At the GGA-PBEsol level, Li<sub>2</sub>ZnSiS<sub>2</sub>Te<sub>2</sub> (C2, No. 5) shows a B<sub>0</sub> of 40 GPa.

According to r²SCAN+D3(BJ), a Te dopant on a Zr site in ZrS<sub>3</sub> (P2<sub>1</sub>/m, No. 11) (1/8 substitution) has a unit cell dimension a of 5.159 Å, a lattice parameter b of 3.680 Å, a c lattice constant of 9.026 Å, an average nearest-neighbor distance at the 8-coordinate dopant site of 2.781 Å and a change in cell volume per atom of 2.202 %.

According to r2SCAN meta-GGA, the (100) surface of NaLi<sub>2</sub>AgI<sub>4</sub> (I-42m, No. 121) (13.2 Å thin film) (remark: doubtful: it includes the strain energy of another functional's geometry) has a surface energy of 0.32 J/m^2.

At the GGA-PBEsol level, the (110) surface of anatase TiO2 (I41/amd) (4.0 Å film) shows an electron affinity of 4.14 eV. Experiment gives TiO2 (anatase, I41/amd) an electron affinity of 4.1 eV (conduction band minimum relative to vacuum).